Formula & Symmetry & Method & Result \\
\hline
ZrBeCd & Cmcm & r2SCAN meta-GGA & ε$_2$^inter(0.5 eV) 24; ε$_2$^inter(0.75 eV) 22; ε$_2$^inter(1 eV) 26; ε$_2$^inter(1.25 eV) 27; ε$_2$^inter(1.5 eV) 32; ε$_2$^inter(2 eV) 35 \\
CsTlSb & P-1 & r2SCAN+rVV10 & ε$_2$^inter(3 eV) 14; ε$_2$^inter(5 eV) 4.6 \\
CoPt$_4$ & I4/m & r2SCAN meta-GGA & ε$_2$^inter(3 eV) 15; ε$_2$^inter(5 eV) 5.3 \\
Sr$_2$IrAl$_2$ & R$\bar{3}$m & r2SCAN meta-GGA & ε$_2$^inter(3 eV) 5.2; ε$_2$^inter(5 eV) 3.9 \\
L10 FePd & P4/mmm & r2SCAN meta-GGA & ε$_2$^inter(3 eV) 12; ε$_2$^inter(5 eV) 6.1 \\
Mg6PdAu5 & Immm & r2SCAN meta-GGA & ε$_2$^inter(3 eV) 3.6; ε$_2$^inter(5 eV) 2.4 \\
La$_2$Au$_3$Al & Pmm2 & r2SCAN meta-GGA & ε$_2$^inter(0.5 eV) 106; ε$_2$^inter(0.75 eV) 66; ε$_2$^inter(1 eV) 36; ε$_2$^inter(1.25 eV) 23; ε$_2$^inter(1.5 eV) 17; ε$_2$^inter(2 eV) 11 \\
Ca$_2$AgAtO$_6$ & R3 & r2SCAN meta-GGA & ε$_2$^inter(3 eV) 1.8; ε$_2$^inter(5 eV) 1.3 \\